First-principles data

DFT (r2SCAN) predicts that V_{Hg}⁰ (next to 2 S and 2 Te) in Hg₂Cd₂STe₃ (space group P1) (32-atom cell, from the pure elements) has a formation energy of 1.95 eV.
hybrid DFT (HSE06) predicts that a neutral Zr vacancy in ZrTa3C4 (space group I4/mmm) (32-atom cell, from the pure elements) (remark: doubtful: it includes the strain energy of another functional's geometry) has a formation energy of 5.69 eV.
DFT (PBEsol) gives V_{Te}⁰ (next to 1 Cd, 2 Hg and 1 Zn) in Zn₄Hg₃CdTe₈ (space group Pmm2) (32-atom cell, from the pure elements) a formation energy of 1.93 eV.
SCAN+rVV10 predicts that a neutral Ag vacancy in Ag2CrGaF8 (space group Cmmm) (24-atom cell, from the pure elements) (remark: doubtful: it includes the strain energy of another functional's geometry) has a formation energy of 1.29 eV.
DFT (PBEsol) gives V_{Rh}⁰ in RhLaC₂ (space group P4₁) (32-atom cell, from the pure elements) a formation energy of 2.30 eV.
hybrid DFT (HSE06) gives a neutral Ga-on-Ca antisite in Ca2ZnGa7 (space group P-4m2) (30-atom cell, from the pure elements) (remark: doubtful: it includes the strain energy of another functional's geometry) a formation energy of 2.51 eV.
DFT (r2SCAN) predicts that a neutral Al vacancy in La3AgAl3Ge2 (space group P31m) (27-atom cell, from the pure elements) has a formation energy of 0.91 eV.
r2SCAN+D3(BJ) predicts that a neutral In vacancy (13-fold site) in Zr4MoIn3 (space group P4/mmm) (32-atom cell, from the pure elements) has a formation energy of 1.88 eV.